First-principles data

* gas-phase reaction cyclo[CH2CH2CH2CHCH] → CpH + H2: CCSD(T)//PBE0-D3(BJ) (remark: not checked against measurements) molar enthalpy of reaction at 298 K 100.3 kJ/mol
* gas-phase conversion of MoO2F2 to MoO2(SiH3)F via silylation by SiH4 with release of HF: ωB97M-V//ωB97X-D3(BJ) (remark: not checked against measurements; a species has a lower, rearranged form) enthalpy change from reactants to products at 298 K 110.4 kJ/mol, free enthalpy of reaction ΔrG at 100 °C and 1 bar 104.2 kJ/mol, free enthalpy of reaction ΔrG at 200 °C and 1 bar 102.4 kJ/mol, free enthalpy of reaction ΔrG at 300 °C and 1 bar 100.5 kJ/mol, free enthalpy of reaction ΔrG at 400 °C and 1 bar 98.4 kJ/mol
* gas-phase protolysis CoCp2 + HCOOH → Co(HCOO)Cp + CpH: r²SCAN-D4//ωB97X-D3(BJ) (remark: the same calculation in ωB97M-V missed its lab check on transition metals' reaction enthalpies) enthalpy change from reactants to products at 298 K 61.4 kJ/mol
* gas-phase reaction Al(CH3)2Cl → Al(CH2)Cl + CH4: r²SCAN+rVV10//PBE0-D3(BJ) (remark: not checked against measurements) molar enthalpy of reaction at 298 K 291.1 kJ/mol
* gas-phase reaction Al(CH3CH(CH3)O)(CH3)2 → AlH(CH3)2 + CH3C(CH3)O: optB88-vdW//PBE0-D3(BJ) (remark: the same calculation in ωB97M-V missed its lab check) molar enthalpy of reaction at 298 K 179.5 kJ/mol
* gas-phase reaction MoO2Cl2 + HF → MoO2FCl + HCl: PBE0-D3(BJ) (remark: not checked against measurements) reaction enthalpy change, ΔH_rxn (298 K) 7.1 kJ/mol, molar reaction entropy Δ_rS_m at 298 K and 1 bar 8 J/(mol K)
* gas-phase reaction Al(N(CH3)2)2Cp → AlCp + CH3N(CH3)N(CH3)CH3: ωB97M(2)//PBE0-D3(BJ) (remark: not checked against measurements) molar enthalpy of reaction at 298 K 252.2 kJ/mol
* gas-phase reaction CH3CH(CH3)NC(CH3)NC(CH3)CH3 → CH3CH(CH3)NCCH2 + CH3C(CH3)NH: PBE0-D3(BJ) (remark: not checked against measurements) molar enthalpy of reaction at 298 K 137.2 kJ/mol, ΔrS at 298 K, 1 bar 177 J/(mol K)
* ligand-exchange pathway from TiBr4 + AlH(CH3)2 to TiHBr3 + Al(CH3)2Br in the gas phase: CCSD(T)//ωB97X-D3(BJ) (remark: not checked against measurements) enthalpy change from reactants to products at 298 K 7.2 kJ/mol
* the gas-phase reaction Al(CH3CH(CH2)CH3)2(hfac) → Al(CH3CH(CH2)CH3)(hfac)(CH3) + CH3CHCH2, hfac: hexafluoroacetylacetonate: optB88-vdW//PBE0-D3(BJ) (remark: not checked against measurements) molar enthalpy of reaction at 298 K 73.1 kJ/mol
* gas-phase reaction MoHCl4 → MoCl3 + HCl: ωB97M-V//PBE0-D3(BJ) (remark: not checked against measurements) reaction enthalpy change, ΔH_rxn (298 K) 16.1 kJ/mol, reaction Gibbs free energy at 298 K and 1 bar -26 kJ/mol, reaction Gibbs free energy at 500 K and 1 bar -56 kJ/mol, reaction Gibbs free energy at 700 K and 1 bar -85 kJ/mol
* gas-phase reaction Zn(OEt)2 + HF → ZnF(OEt) + EtOH: ωB97M-V//PBE0-D3(BJ) (remark: not checked against measurements) reaction enthalpy change, ΔH_rxn (298 K) -34.0 kJ/mol, reaction Gibbs free energy at 298 K and 1 bar -43 kJ/mol, reaction Gibbs free energy at 500 K and 1 bar -51 kJ/mol, reaction Gibbs free energy at 700 K and 1 bar -59 kJ/mol